We ran LDA on a parallel bilayer of Sb2Te3 sliding from AbCaB CaBcA to AbCaB AbCaB stacking (sites lettered from the bottom, anions in capitals) (remark: not checked against measurements; the LDA lacks long-range dispersion) and found that its interlayer binding energy (in AbCaB CaBcA stacking) is 20.83 meV/Å².
We ran optB86b-vdW on monolayer GaSe-type GaTe on a polar monolayer of α-In2Se3 (1×1 on 1×1 cells, the polar layer strained to fit, the polar layer's dipole towards GaSe-type GaTe, which lies on its fourfold side) (remark: not checked against measurements; sensitive to the choice of valence shells) and found that its interlayer binding energy per unit area is 19.35 meV/Å² and its spacing of the atomic planes bounding the van der Waals gap is 3.120 Å.
We ran LDA on a bilayer of SnSSe (S-Sn-Se from the bottom) on GaSe sliding from AbbA BcA to AbbA CaB stacking (sites lettered from the bottom, anions in capitals, strained to a common lattice) (remark: not checked against measurements; the LDA lacks long-range dispersion) and found that its interlayer binding energy (in AbbA BcA stacking) is 10.52 meV/Å².
When an antiparallel MgBr2/SnSe2 heterobilayer (MgBr2 on top) sliding from AbC AcB to AbC BaC stacking (sites lettered from the bottom, anions in capitals, strained to a common lattice) is calculated with rev-vdW-DF2 (remark: not checked against measurements; sensitive to the choice of valence shells), the interlayer binding energy per unit area for the AbC AcB stacking is 13.94 meV/Å², the sliding energy barrier from AbC AcB stacking is 12.97 meV per unit cell, the sliding barrier per area out of AbC AcB stacking is 1.018 meV/Å², the sliding energy barrier from AbC BaC stacking is 11.66 meV per unit cell and the peak sliding shear stress from the AbC AcB stacking configuration is 225 MPa.
We ran LDA on a HfSSe (S-Hf-Se from the bottom) on SnS2 bilayer sliding from AbC AcB to AbC BaC stacking (sites lettered from the bottom, anions in capitals, strained to a common lattice) (remark: not checked against measurements; the LDA lacks long-range dispersion) and found that its interlayer binding energy per unit area for the AbC BaC stacking is 11.34 meV/Å².
We ran LDA on a 6-layer MoS2 slab with layer sequence AbA, CaC, BcB, CaC, AbA, BcB, listed from the bottom (sites lettered from the bottom, anions in capitals) (remark: not checked against measurements; the LDA lacks long-range dispersion) and found that its areal binding energy per interlayer interface is 12.56 meV/Å².
We ran LDA on the antiparallel heterobilayer of CdCl2 (top) and GaSe (bottom) under the AbbA BaC → AbbA CbA sliding transition (sites lettered from the bottom, anions in capitals, strained to a common lattice) (remark: not checked against measurements; the LDA lacks long-range dispersion) and found that its interlayer binding energy (in AbbA BaC stacking) is 7.80 meV/Å².
We ran rev-vdW-DF2 on a stack of two identically oriented BN monolayers gliding from the Ab Bc to the Ab Ca arrangement (at -4% biaxial strain, sites lettered from the bottom, anions in capitals) (remark: not checked against measurements; this method probably binds layers somewhat too strongly) and found that its interlayer binding energy per unit area is 21.04 meV/Å², its potential energy barrier for sliding one layer over the other is 3.52 meV per unit cell and its lateral sliding barrier divided by the in-plane cell area is 0.700 meV/Å².
We ran optB86b-vdW on the BN/In2Te3 heterobilayer with polar α-In2Se3-type In2Te3 (√3×√3 on 1×1 cells, rotated by 30°, the polar layer strained to fit, the polar layer's dipole away from BN, which lies on its sixfold side) (remark: not checked against measurements; sensitive to the choice of valence shells) and found that its interlayer binding energy per unit area is 17.04 meV/Å² and its spacing of the atomic planes bounding the van der Waals gap is 3.550 Å.
We ran LDA on a bilayer of H-MoSTe (Te-Mo-S from the bottom) on MoSe2 sliding from AbA BcB to AbA CaC stacking (sites lettered from the bottom, anions in capitals, strained to a common lattice) (remark: not checked against measurements; the LDA lacks long-range dispersion) and found that its Eb per unit area between layers stacked AbA CaC is 13.54 meV/Å².
When an antiparallel bilayer of CaI2 sliding from AbC AcB to AbC BaC stacking (sites lettered from the bottom, anions in capitals) is calculated with LDA (remark: not checked against measurements; the LDA lacks long-range dispersion), the interlayer binding energy per unit area is 6.93 meV/Å².
We ran rev-vdW-DF2 on the SnSe2/Al2Se3 heterobilayer with polar α-In2Se3-type Al2Se3 (1×1 on 1×1 cells, the polar layer strained to fit, the polar layer's dipole away from SnSe2, which lies on its sixfold side) (remark: not checked against measurements; sensitive to the choice of valence shells) and found that its interlayer binding energy per unit area is 17.75 meV/Å² and its spacing of the atomic planes bounding the van der Waals gap is 3.050 Å.
When an S/S-interfaced GaSe-type In2SSe bilayer, atomic planes Se-In-In-S-S-In-In-Se from the bottom, sliding AbbA BccB to AbbA CaaC (sites lettered from the bottom, anions in capitals) is calculated with optB86b-vdW (remark: not checked against measurements; sensitive to the choice of valence shells), the interlayer binding energy per unit area is 19.08 meV/Å², the potential energy barrier for sliding one layer over the other is 23.14 meV per unit cell, the lateral sliding barrier divided by the in-plane cell area is 1.717 meV/Å² and the ideal interlayer shear strength is 381 MPa.
We ran optB86b-vdW on monolayer MoS2 on a polar monolayer of α-In2Se3-type Al2Se3 (2×2 on √3×√3 cells, rotated by 30°, the polar layer strained to fit, the polar layer's dipole towards MoS2, which lies on its fourfold side) (remark: not checked against measurements; sensitive to the choice of valence shells) and found that its interlayer binding energy per unit area is 19.21 meV/Å² and its spacing of the atomic planes bounding the van der Waals gap is 3.410 Å.
When 6L WSe2 stacked AbA CaC AbA CaC AbA BcB (sites lettered from the bottom, anions in capitals) is calculated with rev-vdW-DF2 (remark: not checked against measurements; sensitive to the choice of valence shells), the areal binding energy per interlayer interface is 22.49 meV/Å².
We ran optB86b-vdW on a bilayer of GaSe-type GaInS2 (S-In-Ga-S from the bottom) on GaSe-type GaInS2 (S-Ga-In-S from the bottom) sliding from AbbA BccB to AbbA CaaC stacking (sites lettered from the bottom, anions in capitals) (remark: not checked against measurements; this method probably binds layers somewhat too strongly) and found that its interlayer binding energy per unit area is 19.23 meV/Å², its potential energy barrier for sliding one layer over the other is 15.08 meV per unit cell and its lateral sliding barrier divided by the in-plane cell area is 1.256 meV/Å².
When a stack of α-In2Se3 (fourfold side down), α-In2Se3 (fourfold side down) and α-In2Se3 (fourfold side up) (bottom to top) in AbBcA BaAcB AcBbA stacking (sites lettered from the bottom, anions in capitals) is calculated with rev-vdW-DF2 (remark: not checked against measurements; rough, as the gap is nearly or fully closed; sensitive to the choice of valence shells), the areal binding energy per interlayer interface is 17.50 meV/Å².
When monolayer H-WTe2 on a monolayer of polar Ga2S3 isostructural with α-In2Se3 (1×1 on 1×1 cells, the polar layer strained to fit, the polar layer's dipole away from H-WTe2, which lies on its sixfold side) is calculated with rev-vdW-DF2 (remark: not checked against measurements; rough, as the gap is nearly or fully closed; sensitive to the choice of valence shells), the interlayer binding energy per unit area is 21.63 meV/Å² and the spacing of the atomic planes bounding the van der Waals gap is 3.200 Å.
When monolayer SnSe2 on a polar monolayer of CuBiP2Se6 (√3×√3 on 1×1 cells, rotated by 30°, the polar layer strained to fit, the polar layer's dipole towards SnSe2, which lies on its side with the Cu) is calculated with rev-vdW-DF2 (remark: not checked against measurements; sensitive to the choice of valence shells), the interlayer binding energy per unit area is 18.31 meV/Å² and the spacing of the atomic planes bounding the van der Waals gap is 3.020 Å.
When an antiparallel bilayer of CdI2-type ZnBr2 on GaSe sliding from AbbA BaC to AbbA CbA stacking (sites lettered from the bottom, anions in capitals, strained to a common lattice) is calculated with rev-vdW-DF2 (remark: not checked against measurements; sensitive to the choice of valence shells), the interlayer binding energy (in AbbA CbA stacking) is 14.39 meV/Å², the ΔE_slide from AbbA CbA stacking is 13.18 meV per unit cell, the sliding barrier per area (out of AbbA CbA stacking) is 1.072 meV/Å², the sliding energy barrier from AbbA BaC stacking is 11.40 meV per unit cell and the peak interlayer shear stress (out of AbbA CbA stacking) is 243 MPa.
When a 5-layer WS2 stack with AbA BcB CbC BcB CbC stacking (sites lettered from the bottom, anions in capitals) is calculated with optB86b-vdW (remark: not checked against measurements; this method probably binds layers somewhat too strongly), the areal binding energy per interlayer interface is 25.33 meV/Å².
We ran rev-vdW-DF2 on a bilayer of GaSe-type Ga2SeTe (Te-Ga-Ga-Se from the bottom) on ZrSe2 sliding from AbC AccA to AbC BaaB stacking (sites lettered from the bottom, anions in capitals, strained to a common lattice) (remark: not checked against measurements; rough, as the gap is nearly or fully closed; sensitive to the choice of valence shells) and found that its interlayer binding energy (in AbC AccA stacking) is 19.05 meV/Å², its E_barrier for interlayer sliding out of AbC AccA stacking is 29.12 meV per unit cell, its sliding barrier normalized by interface area, starting from AbC AccA stacking is 2.262 meV/Å², its ΔE_slide out of AbC BaaB stacking is 5.52 meV per unit cell and its maximum interlayer shear stress for sliding out of AbC AccA stacking is 415 MPa.
When a bilayer of GaSe-type Ga2SSe (S-Ga-Ga-Se from the bottom) on GaSe sliding from AbbA BaaB to AbbA CbbC stacking (sites lettered from the bottom, anions in capitals, strained to a common lattice) is calculated with LDA (remark: not checked against measurements; the LDA lacks long-range dispersion), the interlayer binding energy (in AbbA CbbC stacking) is 8.64 meV/Å².